Computed values

clean W(110) surface, reaction HfCp(NMe2)3 → C11H22HfN3* + H* (by C-H scission; HfCp(NMe2)3 = (cyclopentadienyl)tris(dimethylamido)hafnium) at a full inhibitor layer of 2,2,6,6-tetramethyl-3,5-heptanedione (enol) (bound by Hthd → C11H19O2* + ½ H2; 1.3 per nm²), 1.48 nm² of surface per supercell; rev-vdW-DF2//r2SCAN+rVV10 (remark: not checked against measurements); TS energy relative to separated reactants: 0.48 eV; barrier height measured from the adsorbed state: 1.08 eV; ΔETS, inhibited minus uninhibited surface, each at its best site: 3.15 eV
methylated amorphous SiO2 (a model of SiOCH), with 2.8 Si-CH3 and 1.4 OH per nm², reaction O-H* + SiMe2(tBu)(NMe2) → O-SiMe2(tBu)* + HNMe2 (SiMe2(tBu)(NMe2) = (tert-butyl)(dimethylamino)dimethylsilane), 1.45 nm² cell; ωB97M-V//r2SCAN+rVV10 with a CCSD(T) cluster correction (remark: r2SCAN+rVV10 missed its lab check on barriers; one patch of a glass that a learned potential made; the slab may have a lower form); TS energy relative to separated reactants: -0.33 eV
a-Si3N4 slab terminated by NH2 (4.3 nm⁻²) and NH (4.3 nm⁻²), reaction N-H* + Ru(C6H6)(chd) → N-Ru(C6H6)(chd·H)* (Ru(C6H6)(chd) = (benzene)(1,3-cyclohexadiene)ruthenium) at a full inhibitor layer of acetic acid (bound by AcOH + NH2* → C2H3O2* + NH3; 4.3 per nm²), 1.16 nm² of surface per supercell; rev-vdW-DF2//r2SCAN+rVV10 (remark: not checked against measurements; a spectator ligand has slipped on or left its metal; its edge-sharing tetrahedra may be unusually reactive; one patch of a glass that a learned potential made; the slab has a lower form); TS energy relative to separated reactants: 1.44 eV; barrier height measured from the adsorbed state: 2.16 eV; ΔETS, inhibited minus uninhibited surface, each at its best site: 0.50 eV; ΔEr for forming the adsorbed products from the non-interacting reactants: 1.11 eV
bare Ru(0001), reaction [C2H3O2]* + Ru(tmm)(CO)3 → [C2H3O2]Ru(tmm)(CO)2* + CO (Ru(tmm)(CO)3 = tricarbonyl(trimethylenemethane)ruthenium) at a full inhibitor layer of acetic acid (bound by AcOH → C2H3O2* + ½ H2; 7.6 per nm²), less one molecule per cell,, 1.57 nm² cell; optB88-vdW//r2SCAN+rVV10 (remark: not checked against measurements; an unconfirmed saddle); TS energy relative to separated reactants: 1.73 eV; barrier height measured from the adsorbed state: 2.32 eV
amorphous HfO2 with 6.7 OH/nm², reaction [C11H19O2]* + HfCp(NMe2)3 → NMe2* + [C11H19O2]Hf(C5H5)(NMe2)2* (HfCp(NMe2)3 = (cyclopentadienyl)tris(dimethylamido)hafnium) at a full inhibitor layer of 2,2,6,6-tetramethyl-3,5-heptanedione (enol) (bound by Hthd + OH* → C11H19O2* + H2O; 1.7 per nm²), 1.19 nm² of surface per supercell; ωB97M-V//r2SCAN+rVV10 (remark: not checked against measurements; from a constrained structure, not a true saddle; one patch of a glass that a learned potential made); TS energy relative to separated reactants: 3.35 eV; barrier height measured from the adsorbed state: 4.24 eV
amorphous Al2O3 with 7.2 OH/nm², reaction O-[C4H12NSi]* + MoCp2H2 → O-MoH(C5H5)2* + [C4H12NSi]H (MoCp2H2 = bis(cyclopentadienyl)dihydridomolybdenum) at a full inhibitor layer of bis(dimethylamino)dimethylsilane (bound by SiMe2(NMe2)2 + H* → SiC4H12N* + C2H7N; 1.8 per nm²), less one molecule per cell,, 1.11 nm² of surface per supercell; rev-vdW-DF2//r2SCAN+rVV10 (remark: not checked against measurements; from a constrained structure, not a true saddle; one patch of a glass that a learned potential made; the slab has a lower form); TS energy relative to separated reactants: 2.11 eV; barrier height measured from the adsorbed state: 3.13 eV